Compound; Case; Method; Remark; Reaction energy (electronic) [eV]; Free energy change of the reaction at 200 °C, 1 bar of each gas [eV]; Free energy change of the reaction at 300 °C, 1 bar of each gas [eV]; Free energy change of the reaction at 400 °C, 1 bar of each gas [eV]
reaction Ni(tmeda)Cl2(g) + H2O(g) → Ni(s) + tmeda(g) + 1/2 O2(g) + 2 HCl(g); tmeda: tetramethylethylenediamine; optB88-vdW//rev-vdW-DF2; this method missed its lab check, putting depositions too far uphill; 3.22; 1.79; 1.55; 1.32